NaCl-type MgSe
functional: RPA@r2SCAN
energy relative to wurtzite: -3.57 meV per atom

B1 GaN
functional: PBEsol+D3(BJ)
remark: doubtful: it includes the strain energy of another functional's geometry
energy relative to wurtzite: 381.6 meV per atom

B2 CdO
functional: SevenNet-0 (machine-learned potential)
energy relative to wurtzite: 402.8 meV per atom

AlN (R3m)
functional: HSE12
remark: doubtful: it includes the strain energy of another functional's geometry
energy relative to wurtzite: 17.11 meV per atom

beryllium sulfide (BeS) (P42/mnm)
functional: HISS
remark: doubtful: it includes the strain energy of another functional's geometry
energy relative to wurtzite: 54.41 meV per atom

zinc-blende BeTe
functional: AM05
remark: doubtful: it includes the strain energy of another functional's geometry
energy relative to wurtzite: -4.29 meV per atom